Computed values

Formula	Symmetry	Method	Result
ThPb2S4	I-42d	r2SCAN+rVV10	wavenumber of the lowest optical phonon at the Γ point 34 cm^-1; maximum phonon frequency ω_max at Γ (with NAC) 295 cm^-1
Cd3I4Cl2	Pmmn	r2SCAN+rVV10	wavenumber of the lowest optical phonon at the Γ point 21 cm^-1; maximum phonon frequency ω_max at Γ (with NAC) 221 cm^-1; smallest principal static dielectric constant 6.17
ordered Rb0.8K1.2TlCl3	C2/m	r2SCAN+rVV10	wavenumber of the lowest optical phonon at the Γ point 26 cm^-1; maximum phonon frequency ω_max at Γ (with NAC) 195 cm^-1; Pekar factor 1/ε∞ − 1/ε_0 0.246
CuBa2O4	I4/mmm	r2SCAN	wavenumber of the lowest optical phonon at the Γ point 99 cm^-1; ω_max(Γ) without LO-TO splitting 467 cm^-1
Na3BF6	I-4	r2SCAN+rVV10	wavenumber of the lowest optical phonon at the Γ point -22 cm^-1; maximum phonon frequency ω_max at Γ (with NAC) 1163 cm^-1
BrF3	P212121	r2SCAN+rVV10	wavenumber of the lowest optical phonon at the Γ point 41 cm^-1; maximum phonon frequency ω_max at Γ (with NAC) 658 cm^-1
RbI2Br	Pnma	r2SCAN+rVV10	wavenumber of the lowest optical phonon at the Γ point 35 cm^-1; maximum phonon frequency ω_max at Γ (with NAC) 179 cm^-1
Pb3(AsO4)2	R-3m	r2SCAN+rVV10	wavenumber of the lowest optical phonon at the Γ point -71 cm^-1; maximum phonon frequency ω_max at Γ (with NAC) 894 cm^-1
Pb2MoO5	C2/m	r2SCAN+rVV10	wavenumber of the lowest optical phonon at the Γ point 40 cm^-1; maximum phonon frequency ω_max at Γ (with NAC) 916 cm^-1; smallest principal static dielectric constant 11.73
Si2B2O7	P1	r2SCAN+rVV10	wavenumber of the lowest optical phonon at the Γ point 83 cm^-1; maximum phonon frequency ω_max at Γ (with NAC) 1525 cm^-1
GaF3	R-3c	r2SCAN+rVV10	wavenumber of the lowest optical phonon at the Γ point 165 cm^-1; maximum phonon frequency ω_max at Γ (with NAC) 670 cm^-1
Li6ZnO4	P42/nmc	r2SCAN+rVV10	wavenumber of the lowest optical phonon at the Γ point 137 cm^-1; maximum phonon frequency ω_max at Γ (with NAC) 748 cm^-1
TaSn6OF15	Cc	r2SCAN+rVV10	wavenumber of the lowest optical phonon at the Γ point 25 cm^-1; maximum phonon frequency ω_max at Γ (with NAC) 872 cm^-1; smallest principal static dielectric constant 13.17
TiNF	P4/nmm	r2SCAN+rVV10	wavenumber of the lowest optical phonon at the Γ point 113 cm^-1; maximum phonon frequency ω_max at Γ (with NAC) 793 cm^-1; mean wavenumber of the polar vibrational modes 278 cm^-1
RbIBr2	C2/m	r2SCAN+rVV10	wavenumber of the lowest optical phonon at the Γ point 51 cm^-1; maximum phonon frequency ω_max at Γ (with NAC) 204 cm^-1
β-ZrNBr	-	r2SCAN+D4	wavenumber of the lowest optical phonon at the Γ point 85 cm^-1; maximum phonon frequency ω_max at Γ (with NAC) 666 cm^-1; smallest principal static dielectric constant 5.65